monoclinic Cd2NO7Sn4Zn2 (space group No. 8), pair arrangement: intermediate
functional: rVV10
remark: doubtful: the reference from which the result counts may be unsound
interaction energy of the pair (negative for attraction): -0.841 eV

triclinic Ge7SSbSe6Te (space group No. 1), pair arrangement: intermediate
functional: hybrid DFT (HSE06)
remark: doubtful: it includes the strain energy of another functional's geometry
interaction energy of the pair (negative for attraction): -0.388 eV

K8CaSe9 (space group Cm), middle pair
functional: DFT (LDA)
remark: doubtful: it includes the strain energy of another functional's geometry
interaction energy of the pair (negative for attraction): 0.726 eV

triclinic Hg2SSe5Te2Zn6 (space group No. 1), pair in the far arrangement
functional: hybrid DFT (HSE06)
remark: doubtful: the reference from which the result counts may be unsound
interaction energy of the pair (negative for attraction): -0.094 eV

Be7FeCu8 (space group Cmmm), middle pair
functional: hybrid DFT (HSE06)
remark: doubtful: it includes the strain energy of another functional's geometry
interaction energy of the pair (negative for attraction): -0.407 eV

triclinic Au4GaPt2Sn5 (space group No. 1), dopants on nearby sites
functional: PET-OMat-S (machine-learned potential)
interaction energy of the pair (negative for attraction): -0.057 eV

Sc3Al3SiN5 (space group Cm), far pair
functional: PET-OMAD-S+D3(BJ) (machine-learned potential)
remark: doubtful: the cells may differ in a second way, such as a distortion that only some of them made, so their differences needn't come from the stated change
interaction energy of the pair (negative for attraction): -1.506 eV

orthorhombic Cu7FeIn2Mg2 (space group No. 35), dopants on nearby sites
functional: hybrid DFT (HSE06)
remark: doubtful: it includes the strain energy of another functional's geometry
interaction energy of the pair (negative for attraction): -0.063 eV

triclinic AsCd3Se3Te5Zn6 (space group No. 1), dopants on nearby sites
functional: SOGGA
remark: doubtful: it includes the strain energy of another functional's geometry
interaction energy of the pair (negative for attraction): 0.095 eV

triclinic AsHg7Te7Zn (space group No. 1), dopants on nearby sites
functional: DFT (PBEsol)
remark: doubtful: the reference from which the result counts may be unsound
interaction energy of the pair (negative for attraction): 0.034 eV

monoclinic PSn3Te5Y9 (space group No. 5), dopants on nearby sites
functional: DFT (PBEsol)
remark: doubtful: the reference from which the result counts may be unsound
interaction energy of the pair (negative for attraction): 0.012 eV

Ti8PbO9 (space group R3m), far pair
functional: hybrid DFT (HSE06)
remark: doubtful: it includes the strain energy of another functional's geometry
interaction energy of the pair (negative for attraction): -0.454 eV